DFT results

[B3LYP] tetragonal InGa2ScN4 in P-42m, [100] axis strained uniaxially by +2%: calculated direct gap Eg,dir = 3.410 eV